orthorhombic MnFe₂C [Pnma]
functional: r²SCAN
total magnetic moment per atom: 1.9 μB per atom

Nb5Sb4 [I4/m]
functional: PBE
formation energy per atom: -0.3 eV per atom